First-principles data

- hcp Au [P63/mmc], (0001) surface, 17.0 Å film: DFT (LDA) (remark: doubtful: it includes the strain energy of another functional's geometry) E_surf 1.1 J/m2; vs lab value: Au (Fm-3m): mean surface energy = 1.35 J/m²